Task: estimate the DFT-r2SCAN result for orthorhombic ThMo2Ge2 (#74).
Answer: magnetization M 0.00 μB per atom

Q: What does HSE06+D3 give for rhombohedral MgSeS (#160)?
A: The mean atomic volume is 21.5 Å³ per atom.

Task: estimate the r2SCAN+U result for Cu3CdO4 (Pm-3n).
Answer: mean atomic volume 10.7 Å³ per atom

Task: estimate the vdW-DF-cx result for tetragonal Ga2Se5 (#87).
Answer: magnetization M 0.00 μB per atom

Task: estimate the DFT-r2SCAN result for hexagonal TcAl2 (#180).
Answer: enthalpy of formation -0.48 eV/atom

Task: estimate the DFT-r2SCAN result for hexagonal BP (#186).
Answer: optical dielectric constant calculated with r2SCAN 8.82
Experiment gives BP (zinc-blende, F-43m) an electronic permittivity of 8.2.

Task: estimate the DFT-HSE06 result for cubic ordered Cd0.75Zn0.25Se (#215).
Answer: calculated bandgap 1.70 eV

Task: estimate the DFT-r2SCAN result for rhombohedral Ni3GeO8 (#166).
Answer: shear modulus G 79 GPa and modulus of elasticity in tension 197 GPa